First-principles data

| Crystal | System | Functional | Remark | Transition level above valence band of amorphous InGaZnO4 (+1/0) [eV] | Transition level above valence band of amorphous InGaZnO4 (+1/-1) [eV] | Transition level above valence band of amorphous InGaZnO4 (0/-1) [eV] |
|---|---|---|---|---|---|---|
| H_i point defect near the interface of a-SiO₂ on a-InGaZnO₄ | z = 6.0 Å into a-SiO₂ (z = 0 at interface 2), nearest bonded atoms 1 O at q = +1 and 1 Si at q = -1 | HISS | one site in one model; one charge is only metastable; its depth differs with its charge; the same calculation in HSE06 missed its lab check | 6.79 | 5.28 | 3.77 |